Crystal & Space group & Theory & Calculated excess of the least direct gap over the band gap by DD-RSH-CAM [eV] \\
\hline
SbScSe$_3$ & Pnma, #62 & DD-RSH-CAM with spin-orbit coupling & 0.07 \\
Cu$_3$O$_4$V & I$\bar{4}$2m, #121 & DD-RSH-CAM with spin-orbit coupling & 0.24 \\
MgO$_4$Te & Cmcm, #63 & DD-RSH-CAM with spin-orbit coupling & 0.00 \\
RhSbTe & P213 & DD-RSH-CAM with spin-orbit coupling & 0.27 \\
CaLi$_4$P$_2$ & R$\bar{3}$m, #166 & DD-RSH-CAM & 1.05 \\
zircon (O$_4$SiZr) & - & DD-RSH-CAM with spin-orbit coupling & 0.33 \\
stannite CuGaSe$_4$Zn$_2$ & I$\bar{4}$2m, #121 & DD-RSH-CAM with spin-orbit coupling & 0.00 \\
ordered CdTe$_{0.8}$Se$_{0.2}$ & I$\bar{4}$, #82 & DD-RSH-CAM with spin-orbit coupling & 0.00 \\